cubic ordered InAs0.75P0.25 in P-43m, No. 215 | r²SCAN | heat of formation -0.38 eV atom⁻¹
monoclinic Fe4CoGeAs3 in Cm, No. 8 | r²SCAN | heat of formation 0.01 eV atom⁻¹
orthorhombic Co2AlB2 in Cmmm, No. 65 | r²SCAN | heat of formation -0.26 eV atom⁻¹
tetragonal Hg9Cd11Te4S16 in P-4, No. 81 | r²SCAN+rVV10 | heat of formation -0.49 eV atom⁻¹
monoclinic AgCuIn2Te2Se2 in C2, No. 5 | r²SCAN+rVV10 | heat of formation -0.41 eV atom⁻¹
triclinic NbMo3O8 in P1, No. 1 | r²SCAN+rVV10 | heat of formation -2.31 eV atom⁻¹
trigonal NaNb9C6Se6 in P-31m, No. 162 | r²SCAN | heat of formation -0.82 eV atom⁻¹
monoclinic Al15Ti8NbO40 in Pm, No. 6, no spin | HSE06 | heat of formation -3.11 eV atom⁻¹
orthorhombic ordered PbSe0.5S0.5 in Amm2, No. 38 | r²SCAN+rVV10 | heat of formation -0.63 eV atom⁻¹
hexagonal Re5CN2 in P-6m2, No. 187 | r²SCAN | heat of formation 0.12 eV atom⁻¹
monoclinic CsAgHfTe3 in P21/m, No. 11 | r²SCAN+rVV10 | heat of formation -0.93 eV atom⁻¹
tetragonal Ag2TiAl in P4mm, No. 99 | r²SCAN | heat of formation -0.18 eV atom⁻¹
chalcopyrite Ga0.5Al0.5P | r²SCAN+rVV10 | heat of formation -0.62 eV atom⁻¹
monoclinic Tm2YSiO5N in Cc, No. 9 | r²SCAN | heat of formation -3.39 eV atom⁻¹
rhombohedral CaPbS2 in R-3m, No. 166 | r²SCAN+rVV10 | heat of formation -1.55 eV atom⁻¹
Na3SF in Pnma | r²SCAN | heat of formation -1.93 eV atom⁻¹